DFT results

crystal; space group; case; functional; remark; result; expt.
La2HfRh4Ge3; P-4m2; neutral Hf interstitial, 30-atom cell; HSE06; -; density of states within about 0.4 eV of the Fermi level 0.411 states/eV per atom; -
Zr2NbBi(110) slab; P4/mmm, no. 123; 10.4 Å thick layer; HSE06; -; work function 4.10 eV; -
ordered Ta0.5Nb0.5Ni; Imma, no. 74; -; PBEsol; -; "longitudinal speed of sound in a polycrystal 5.288 km/s; transverse speed of sound in a polycrystal 2.572 km/s; elastic Debye temperature 356.2 K"; -
Ir3Rh5(110) slab; P4/mmm, no. 123; 9.5 Å thick layer; optB88-vdW; doubtful; density of states within about 0.2 eV of the Fermi level 1.391 states/eV per atom; -
CaMg5Ag2(100) slab; Immm, no. 71; 7.2 Å thick layer; HSE06; doubtful: it includes the strain energy of another functional's geometry; surface energy 0.73 J/m²; -
Si2CGe; Pmc21; -; PBEsol; -; density of states within about 0.4 eV of the Fermi level 0.126 states/eV per atom; -
Mn2Cr3AlS8; R-3m, no. 166; neutral V_S center (next to 1 Al, 2 Cr and 1 Mn), supercell of 28 atoms; r2SCAN+rVV10; -; "net spin moment of the cell 2 μB; largest spin moment on one atom 4.648 μB"; -
PdNi5PtGe4; P3m1; -; HSE12s; -; density of states within about 0.4 eV of the Fermi level 0.328 states/eV per atom; -
In4P2AsSb; Cm, no. 8; S_As center (site 2 of 2), 1 in every 4 substituted; HSE06; -; calculated gap between filled and empty levels 0.000 eV; -
Cu2InAlS4; I-42m, no. 121; Pb_Cu center, 1 in every 8 substituted; PBEsol; -; "calculated widest gap near the Fermi level 0.454 eV; calculated gap between filled and empty levels 0.000 eV"; -
CaFeOSe; Pnma, no. 62; neutral V_Fe center, supercell of 32 atoms; HSE06; -; "calculated gap between filled and empty levels 1.922 eV; net spin moment of the cell 4 μB; largest spin moment on one atom 3.924 μB"; -
Ti2Ge(100) slab; P4/nmm, no. 129; 11.0 Å thick layer; PBEsol; -; surface energy 2.26 J/m²; -
RbK2OCl; P4/mbm; -; optB88-vdW; -; "shear modulus (Hill average) 12.26 GPa; Young's modulus (Hill average) 31.19 GPa; elastic constant C11 35.80 GPa; elastic constant C12 16.40 GPa; elastic constant C13 12.60 GPa; elastic constant C33 51.87 GPa"; -
MgCo3Al2; -; film with its surfaces parallel to the (110) planes, thickness ≈ 8 Å, Tl substituted for the outermost Al; HSE06; -; net magnetic moment 0.82 μB per atom; -
TiCo2Ni3Al4; P4mm; Ge substituting for Al (site 3 of 4), 1 in 16; r2SCAN; -; "lattice constant a 2.824 Å; lattice constant c 14.88 Å; mean distance from the doped site to its 8 nearest neighbours 2.454 Å; change in volume per atom 0.095 %"; -
Mg3Zn5S7Se; P3m1, no. 156; -; B3LYP; -; "calculated widest gap near the Fermi level 3.279 eV; calculated gap between filled and empty levels 3.279 eV"; -
SrPdAg4; P-6m2, no. 187; neutral V_Sr center, 36-atom host supercell, chemical potentials taken from the elemental phases; r2SCAN; -; formation energy 3.12 eV; -
SrCuZnGe2(100) slab; P4/nmm, no. 129; 8.6 Å thick layer; HSE03; doubtful; density of states within about 0.2 eV of the Fermi level 0.399 states/eV per atom; -
2H-tungsten telluride; -; Ca_W center, 1 in every 8 substituted; HSE06; doubtful: it includes the strain energy of another functional's geometry; substitution energy 0.92 eV; -
Mn2Au3Al(110) slab; P4mm, no. 99; 9.5 Å thick layer; PBEsol; -; calculated band gap 0.00 eV; -
CaCu4P2; P4_2/mnm, no. 136; -; PBEsol; -; density of states within about 0.4 eV of the Fermi level 0.213 states/eV per atom; -
magnesium orthosilicate (Mg2SiO4); P-3m1, no. 164; As_Si center, 1 in every 6 substituted; PBEsol; -; "calculated widest gap near the Fermi level 2.567 eV; calculated gap between filled and empty levels 0.308 eV"; undoped Mg2SiO4 (forsterite, Pnma): band gap = 8.7 eV (300 K, normal-incidence specular reflectance)
SrMgAg5(100) slab; I-4m2, no. 119; 7.2 Å thick layer; PBEsol; -; work function 4.05 eV; -
KBaSb(11-20) slab; P6_3/mmc, no. 194; 8.9 Å thick layer; r2SCAN; -; electron affinity 2.35 eV; -
Hf2Au8Zn(001) slab; Immm, no. 71; 6.3 Å thick layer; HSE06; doubtful: it includes the strain energy of another functional's geometry; surface energy 1.39 J/m²; -
phosphorus pentabromide (PBr5); Pbcm, no. 57; (001) facet, 8.4 Å thick layer; WC; -; ionization potential 5.65 eV; -
CsBiN; C2/m; -; PET-OMat-S (machine-learned potential); "doubtful: it relaxed to a cell whose proportions differ from the given one's by over 8%; without LO-TO splitting"; highest zone-center phonon frequency 2065 cm⁻¹; -
CaMnIrGe2; I-4m2, no. 119; -; HISS; -; "density of states within about 0.2 eV of the Fermi level 0.315 states/eV per atom; spin polarisation near the Fermi level 18.60 %; largest spin moment on one atom 4.082 μB"; -
Cd4HgZnS6; P3m1, no. 156; neutral V_Cd center (site 4 of 4), supercell of 36 atoms; r2SCAN; doubtful: the moment doesn't fit the electron count, so bands are partly filled on this k-mesh; "net spin moment of the cell 0.873 μB; largest spin moment on one atom 0.135 μB"; -
CrB-type scandium monosilicide; -; Ca_Sc center, 1 in every 14 substituted; r2SCAN+rVV10; -; density of states within about 0.4 eV of the Fermi level 0.486 states/eV per atom; -
Zr2ZnGa3; R-3m, no. 166; neutral O_i center, 24-atom host supercell, chemical potentials taken from the elemental phases; MACE-MPA-0 (machine-learned potential); -; formation energy -1.95 eV; -
zinc(II) oxide (ZnO); -; Mo_Zn center, 1 in every 18 substituted; r2SCAN; doubtful: the result may have an error that comes from the set-up or the analysis; largest spin moment on one atom 1.212 μB; -